Compound, System, Functional, Remark, ¹⁷⁷Hf isotropic hyperfine parameter a_iso [MHz], ¹⁷⁷Hf dipolar HFC A_dip (A∥ = A_iso + 2A_dip) [MHz]
ferroelectric orthorhombic HfO2, "substitutional Mg impurity at the Hf site next to an O-site vacancy, charge +1, spin 1/2, on the O site with 3 Hf at a mean 2.10 Å, about C1 symmetry, nucleus: Hf with 7 O at 2.04 to 2.24 Å, 2.24 Å from the atom with the most spin", HSE06, this charge is never the stable one; the electron may be partly the host's own; the isotropic part lacks core polarization, -15.7, -0.59